Simulation summary

a-Si$_{3}$N$_{4}$ surface at coverages of 4.3 nm⁻² for NH$_{2}$ and 4.3 nm⁻² for NH, surface N atom (bonded to H and Si, and to C of the adsorbate; 0.4 Å below the adsorbate-free surface's top heavy atom) beside reacted MeCHO (inserted into a surface Si-N bond), coverage 0.86 per nm² / r²SCAN on r²SCAN+rVV10 geometries (remark: one small patch, and a learned potential made the glass; the surface is metastable, as it has a lower form; other products may be lower) / Bader charge of N (ground state) -1.61 e / Bader charge of N (with the core hole, counting its charge) -1.41 e